Simulation summary

Compound & Space group & System & Theory & Remark & Result \\
\hline
CoNiCu3 & R3m & (11-20) surface, 6.2 Å film & SOGGA & - & density of states within about 0.2 eV of the Fermi energy 0.927 states/eV per atom; spin polarisation in the vicinity of the Fermi level -53.46 %; largest on-site spin moment 1.838 Bohr magnetons \\
intermetallic Y$_{2}$Ni$_{3}$ZnGa$_{4}$ & P$\bar{4}$m2 & neutral antisite zinc on the nickel sublattice (4-fold site), 30-atom host supercell, chemical potentials taken from the elemental phases & HSE & doubtful: it includes the strain energy of another functional's geometry & formation energy E$_{f}$ -0.09 eV \\